First-principles data

formula	space group	system	theory	remark	result
Sc2V2PtCu	P4/mmm, no. 123	-	PBEsol	-	lattice parameter along the a axis 3.059 Å; unit-cell parameter c 10.23 Å; calculated density 7.812 g/cc; mean distance to the closest neighbouring atom 2.713 Å; minimum first-shell distance around Cu 2.792 Å; maximum first-shell Cu–neighbour separation r_max 3.059 Å
Cd3MgZn2O6	P31m, no. 157	-	PBEsol	-	average volume per atom 14 Å³/atom
NaLaHf2O6	I-42m	+1% biaxial strain in the (110) plane	r2SCAN	-	out-of-plane strain normal to (110) -0.561 %
RbNaLi2Cl6	Pmm2, no. 25	at 3 GPa	PBEsol	doubtful	b-axis lattice constant 9.602 Å